Computed values

formula & space group & theory & result \\
\hline
Be4BO4N & R3m, No. 160 & HSEsol & calculated smallest direct band-gap energy Eg,dir 8.81 eV; density ρ 3.19 g/cm^3; ΔE vs. competing phases 57 meV/atom \\
MgScO(BO3) & Pnma & hybrid DFT (HSE06) & calculated smallest direct band-gap energy Eg,dir 5.79 eV \\